| Crystal | Space group | Case | Functional | Remark | Result |
|---|---|---|---|---|---|
| Pd5Cu2Sb | Fmmm | Mn substituting for Cu, 1 in 8 | r2SCAN | - | DOS within ~0.4 eV of EF 0.445 states/eV per atom; spin polarization near EF 1.52 %; total magnetization of the cell 4.843 μB; highest spin magnetic moment among all atomic sites 4.234 μB |
| IrRh₅Pt₄ | P4/mmm | Au(Rh) (site 1 of 3), dopant: Au, 5% | r2SCAN | - | DOS within ~0.4 eV of EF 1.427 states/eV per atom |
| VSiC₂ | P3m1 | Va(C)⁰ (site 4 of 6), simulation box of 48 atoms | PBEsol | - | DOS within ~0.4 eV of EF 0.436 states/eV per atom |
| Sc₂SiS | Cmcm | - | MS-B86bl | - | DOS within ~0.4 eV of EF 0.481 states/eV per atom |
| Ti₃FeS₆ | P3̄1c | Vac(Fe)⁰, simulation box of 40 atoms | r2SCAN | - | DOS within ~0.4 eV of EF 0.428 states/eV per atom; spin polarization near EF -32.52 %; total magnetization of the cell 11.73 μB; highest spin magnetic moment among all atomic sites 3.466 μB |
| Zr₂TaTe₆ | C2/m | - | rVV10 | - | DOS within ~0.4 eV of EF 0.505 states/eV per atom |
| Pd₄Ni₅ | I4/mmm | - | HISS | - | DOS within ~0.4 eV of EF 0.240 states/eV per atom; spin polarization near EF -17.67 %; highest spin magnetic moment among all atomic sites 0.995 μB |
| Zr₆MnSi₂ | P6̄2m | Bi(Si), dopant: Bi, 16.7% | PBEsol | - | DOS within ~0.4 eV of EF 1.004 states/eV per atom |
| YCu₃Al₂ | P6/mmm | Al(Cu)⁰, simulation box of 54 atoms | HSE12 | - | DOS within ~0.4 eV of EF 0.317 states/eV per atom |
| Ba₄Mg₃ | Cmmm | Al(Mg), 1-in-12 replacement | LDA | - | DOS within ~0.4 eV of EF 1.192 states/eV per atom |
| Hf₂VN₃ | P3̄m1 | Hf(V)⁰, simulation box of 24 atoms | HSE06 | doubtful | DOS within ~0.4 eV of EF 0.272 states/eV per atom |
| Ru₆NiAl₇ | R3̄ | - | r²SCAN+SOC | - | DOS within ~0.4 eV of EF 0.645 states/eV per atom |
| Pt₃S₃TeSe₂ | Cm | - | r²SCAN+D3(BJ) | - | DOS within ~0.4 eV of EF 0.163 states/eV per atom; VRH shear modulus G 32.02 GPa; Young's modulus (Voigt–Reuss–Hill average) 78.14 GPa; enthalpy of mixing ΔH_mix from the Cm end members PtSSe and PtSTe -0.331 meV per atom; polycrystalline Poisson's ratio ν (Hill average) 0.220; longitudinal sound velocity vl (polycrystalline) 3.229 km/s |
| Mo2Ga2C | P63/mmc | Ni substituting for Ga, 1 in 16 | r2SCAN | - | DOS within ~0.4 eV of EF 0.472 states/eV per atom |
| Y₆NiIn₂ | P6̄2m | Lu(Y) (14-fold site), 1-in-18 replacement | PBEsol | - | DOS within ~0.4 eV of EF 1.284 states/eV per atom |
| MgZr₃C₂ | P6₃/mmc | - | LDA | - | DOS within ~0.4 eV of EF 0.578 states/eV per atom |
| Ta₆VMo₅C₂N₆ | P4mm | mid pair | PBEsol | - | DOS within ~0.4 eV of EF 0.454 states/eV per atom; defect pairing energy (negative when pairing is favourable) -0.104 eV |
| Ti₃Pd₄Ag | Pmma | - | r2SCAN | - | DOS within ~0.4 eV of EF 0.708 states/eV per atom; spin polarization near EF 18.07 %; highest spin magnetic moment among all atomic sites 0.697 μB |
| Sr3Pd4Bi2Sb2 | P-3m1 | In substituting for Bi, 1 in 8 | r2SCAN | - | DOS within ~0.4 eV of EF 0.328 states/eV per atom |
| ZrTiWTe₆ | P312 | - | rev-vdW-DF2 | - | DOS within ~0.4 eV of EF 0.624 states/eV per atom |
| 1T-niobium diselenide | - | - | BEEF-vdW | - | DOS within ~0.4 eV of EF 0.555 states/eV per atom |
| La₂Cu₃AuAs₄ | P4̄m2 | Vac(La)⁰, simulation box of 40 atoms | HSE06 | - | DOS within ~0.4 eV of EF 0.192 states/eV per atom |
| SrLaIr₄Ge₄ | P4/mmm | - | r2SCAN | - | DOS within ~0.4 eV of EF 0.353 states/eV per atom |
| TiCoPtAl | I4̄m2 | Vac(Pt)⁰, simulation box of 32 atoms | vdW-DF3-opt1 | - | DOS within ~0.4 eV of EF 0.519 states/eV per atom |